PBE run on chalcopyrite copper aluminum disulfide, at the lattice parameters of CuGaS2 finished: harmonic mean of the directional hole effective masses = 0.668 mₑ [experiment: unstrained CuAlS2 (I-42d): hole mass = 1.1 m_e (single crystal, heavy holes, topmost valence band V1, from exciton translation mass 1.0-1.3, exciton reflectivity analysis)]
PBE run on WMoSe3Te, sheet finished: harmonic mean of the directional hole effective masses = 0.572 mₑ
PBEsol run on AlGaInP3 [Cm] finished: harmonic mean of the directional hole effective masses = 0.243 mₑ
PBE run on Al4N3F3 [C2] finished: harmonic mean of the directional hole effective masses = 1.976 mₑ